First-principles data

PH* dissociation to H* and P* on the Si-terminated Mo₅Si₃(110) surface by rev-vdW-DF2 (remark: the barrier may be too low, as DFT didn't follow the whole path) → P-H distance in the transition state (breaking bond) 1.96 Å, magnitude of the transition state's imaginary frequency (rigid slab) 363 cm-1, net Bader charge on the adsorbate in the transition state -0.89 e, zero-point correction to the forward barrier -0.08 eV